- amorphous In-Ga-O with In:Ga = 1:5, O atom (bonded to 1 In and 2 Ga; 3.90 Å from the defect) at an O vacancy with one H 4.1 Å away (charge +1; as H on metal; the missing O was bonded to 3 Ga; the metals nearest to the vacant site are Ga at 2.2 Å, Ga at 2.6 Å, Ga at 2.9 Å, Ga at 3.1 Å and Ga at 3.1 Å): HSE06 on r2SCAN geometries (remark: such values missed their lab check; a learned potential made the glass) C_Q (e²qQ/h) of ¹⁷O 6.60 MHz
- amorphous In-Ga-O with In:Ga = 2:1, O atom (bonded to 4 In; 3.87 Å from the defect) at interstitial H (charge +1; as a hydroxyl; nearest metals In at 2.6 Å, In at 2.6 Å, In at 2.8 Å, Ga at 2.8 Å and Ga at 3.0 Å): HSE06 on r2SCAN geometries (remark: such values missed their lab check; a learned potential made the glass) C_Q (e²qQ/h) of ¹⁷O 1.62 MHz
- amorphous Ga-Zn-O with Ga:Zn = 1:1, O atom (bonded to 1 Ga and 2 Zn at 1.84 to 1.96 Å), defect-free, quenched sample 3: r²SCAN (remark: such values missed their lab check; a learned potential made the glass) C_Q (e²qQ/h) of ¹⁷O 3.50 MHz, asymmetry parameter η of the electric field gradient tensor 0.75